First-principles data

[DD-PBE0 on HSE06 geometries] 3C-SiC (space group F-43m), P on Si's site next to a vacancy of C, 3C polytype, charge +2, spin 1/2, about C3v symmetry, nucleus: C with 4 Si at 1.84 to 1.91 Å, 4.87 Å from the atom with the most spin, mean of 3 alike: isotropic ¹³C hyperfine coupling a = 8.73 MHz, axial ¹³C hyperfine coupling b (A∥ = a + 2b) = 3.40 MHz, net spin on the atom (in its Voronoi cell) = 0.031 electrons